Calculated properties

anatase (TiO2)_8 containing 3 substitutional Zr at Ti positions, SG P2, 1 SQS cell, unstressed, ideal-anatase axes a ≤ b
functional: DFT-LDA
remark: not checked against measurements
lattice constant a: 3.822 Å
lattice constant b: 3.822 Å
lattice constant c: 9.954 Å
volume per formula unit: 36.35 Å³
largest deviation of a cell angle from 90°: 0.2 degrees

Ta (Im-3m), free-standing 0.83 nm diameter [110] nanowire, 14 atoms per repeat
functional: PBEsol on rescaled r²SCAN geometries
remark: this method missed its lab check on elements' work functions
work function: 3.52 eV

NbNiP (Pnma), r2SCAN structure, axes b < a < c
functional: r2SCAN meta-GGA
mean Fermi velocity: 4.08 ×10⁵ m/s

SiMe3(NMe2) adsorbed on 4H-SiC(0001), with one OH on each top Si atom, intact molecule, surface coverage 1.02 nm^-2
functional: RPBE-D3//r²SCAN+rVV10
remark: not checked against measurements; an idealized termination
adsorption energy (negative if bound): -0.57 eV

AlB2-type hafnium diboride (P6/mmm), r2SCAN-relaxed structure
functional: r²SCAN+SOC
product ρλ of resistivity and mean free path (constant mean free path, along a): 21.9 ×10⁻¹⁶ Ω m²
product ρλ of resistivity and mean free path (constant mean free path, along c): 24.2 ×10⁻¹⁶ Ω m²
product ρλ of resistivity and mean free path (constant mean free path, from the conductivity's mean over directions): 22.6 ×10⁻¹⁶ Ω m²

Y(SiH3)Cl⁻ + Cl dissociation channel of electron attachment to an isolated Y(SiH3)Cl2 molecule
functional: r²SCAN-D4//ωB97X-D3(BJ)
remark: not checked against measurements
thermochemical threshold energy at 0 K: 3.97 eV

V_O–N complex near the a-HfO2/a-InGa3Zn2O8 interface, at a depth of 2.5 Å in amorphous InGa3Zn2O8 from interface 1
functional: HSE06 hybrid DFT
remark: one site in one model
net spin moment (charge state +3): 0.00 μB
length of the N atom's shortest bond, to O (charge state +3): 1.39 Å
intrinsic atomic orbital (IAO) charge of the N atom (charge state +3): -0.12 e

AuSn (P63/mmc), slip by 1/3[2-1-10] on (01-11), between atomic planes 1.30 Å apart
functional: r2SCAN meta-GGA
remark: not checked against measurements
unstable stacking fault energy (relaxed only along the normal): 681 mJ/m²
fraction of the slip at the energy's maximum (relaxed only along the normal): 0.5
greatest restoring stress (relaxed only along the normal): 5.45 GPa

SiICH3(ads) on Cu(111)
functional: optB88-vdW//rev-vdW-DF2
remark: the same calculation in rev-vdW-DF2 missed its lab check; some starts fell apart, so it may be short-lived
formation energy (against CH4(g), SiH4(g), HI(g) and H2(g)): 0.65 eV

amorphous InGaZnO4 generated with a cooling rate of 3 K/ps, O atom (neighbours Zn at 2.03 Å (which has 5 O), In at 2.11 Å (5 O), In at 2.19 Å (6 O), Zn at 2.21 Å (5 O)), sample 5, generated by quenching, no defect introduced
functional: LAK ΔSCF on r²SCAN geometries
remark: not checked against measurements; a learned potential made the glass
core-level O 1s binding-energy shift (relative to its element's mean in the defect-free film): -0.85 eV

slab model of the orthorhombic Pca21 ZrO2 (110) surface (free-standing, 8 cation layers), polar c axis, 3 O replaced with F (2 F per O) on each face of a 37 Å² surface cell
functional: PBEsol on r²SCAN+rVV10 geometries
remark: not checked against measurements
energy of the crystal that it was cut from relative to the bulk monoclinic (P21/c) phase: 52.3 meV per cation

an isolated pair of neutral Sr and Y atoms, lowest electronic state found, head-on collision, by centre-of-mass energy
functional: scalar-relativistic CCSD(T)
remark: not checked against measurements
distance of closest approach (at 30 eV): 1.532 Å
distance of closest approach (at 100 eV): 1.195 Å
distance of closest approach (at 300 eV): 0.910 Å
distance of closest approach (at 1000 eV): 0.641 Å

SiO2 on Si(111), interstitial H (charge -1; 0.6 Å into the amorphous SiO2 from the interface; nearest its centre are H at 0.0 Å, Si at 1.5 Å and O at 2.3 Å) in a stack
functional: PBEsol on HSE06 geometries
remark: atoms' shifts narrowly missed their lab check; one small model of the interface; a lower structure may be missing
initial-state O 1s binding-energy shift caused by the defect (one atom 3.0 Å from the defect's centre): -0.37 eV
initial-state O 1s binding-energy shift caused by the defect (one atom 3.1 Å from the defect's centre): -0.31 eV
initial-state Si 2p binding-energy shift caused by the defect (one atom 3.1 Å from the defect's centre): -0.43 eV
initial-state Si 2p binding-energy shift caused by the defect (one atom 3.4 Å from the defect's centre): -0.31 eV
initial-state O 1s binding-energy shift caused by the defect (one atom 3.5 Å from the defect's centre): -0.27 eV
initial-state Si 2p binding-energy shift caused by the defect (one atom 3.6 Å from the defect's centre): -0.29 eV

bare Mo(110), Mo(CO)6 adsorbed on a full inhibitor layer of trimethylamine (bound by NMe3 → C3H8N* + ½ H2; 3.3 per nm²), 1.54 nm² cell, gas at 10 Pa
functional: transition-state theory on rev-vdW-DF2//r²SCAN+rVV10
remark: not checked against measurements; it binds more strongly between the inhibitors; with estimated vibrations
log10 of the equilibrium fractional coverage by the intact molecule, ignoring reactions (250 °C): -9.1

180° domain wall on the (21-30) plane in wurtzite GaP, stepped IDB* (a kink each 2½ cells), propagating through movement of those kinks
functional: r²SCAN+rVV10
remark: this method missed its lab check
expansion across the wall: 9 pm

gaseous SiCl2(NMe2), name: dichloro(dimethylamido)silicon
functional: CCSD(T)//ωB97X-D3(BJ)
remark: not checked against measurements
vertical ionization energy: 7.66 eV
adiabatic ionization energy: 6.60 eV
vertical electron affinity: 1.16 eV
adiabatic electron affinity: 2.30 eV
anion vertical detachment energy: 3.30 eV